Simulation summary

| Formula | Case | Method | Remark | Isotropic component of the aluminum-27 hyperfine interaction [MHz] | ²⁷Al dipolar hyperfine coupling b (A_∥ = a_iso + 2b) [MHz] |
|---|---|---|---|---|---|
| corundum (alumina) | N(O)-C(Al) associate, charge +1, spin 1/2, about C1 symmetry, nucleus: Al with 5 O at 1.76 to 2.06 Å and 1 N at 2.13 Å, 2.13 Å from the atom with the most spin | hybrid DFT (HSE06) | this charge is never the stable one; the isotropic part lacks core polarization | -10.6 | 0.56 |
| aluminum nitride (AlN) | point defect N(i), charge +2, spin 1/2, about C1 symmetry, nucleus: Al with 4 N at 1.82 to 1.99 Å, 2.54 Å from the atom with the most spin | hybrid DFT (HSE06) | the isotropic part lacks core polarization | 32.0 | 5.75 |